At the rev-vdW-DF2 level, solid Fe(C15H23Si2)2 (C15H23Si2 has SMILES C[Si](C)(C)c1cc([Si](C)(C)C)[c-]2ccccc12) (molecular crystal, space group P21/c, 4 formula units per primitive cell) shows a calculated density of 1.201 g/cc and a length of the crystallographic unique axis of 10.081 Å.